[r²SCAN] defect complex of an oxygen vacancy and an added sulfur atom near the a-Al2O3/a-InGaZnO4 heterointerface, 0.6 Å into the amorphous Al2O3 from interface 1 (remark: one site in one model; a lower structure may be missing; includes a wider rearrangement of the stack; its depth differs with its charge; not checked against measurements): passivation reaction energy (negative if exothermic) exchanging atoms with orthorhombic S8 (Fermi level at mid-gap of amorphous InGaZnO4) = 1.65 eV, energy change on passivating with H2S and liberating H2 (negative if exothermic), EF at mid-gap of amorphous InGaZnO4 = 1.93 eV
[HISS] defect complex of an oxygen vacancy and an added sulfur atom near the a-Al2O3/a-In3GaZn2O8 heterointerface, 0.4 Å into the amorphous Al2O3 from interface 1 (remark: one site in one model; a lower structure may be missing; the passivant doesn't stay bonded at the defect; its depth differs with its charge; not checked against measurements): passivation reaction energy (negative if exothermic) exchanging atoms with orthorhombic S8 (Fermi level at mid-gap of amorphous In3GaZn2O8) = 1.18 eV, energy change on passivating with H2S and liberating H2 (negative if exothermic), EF at mid-gap of amorphous In3GaZn2O8 = 1.68 eV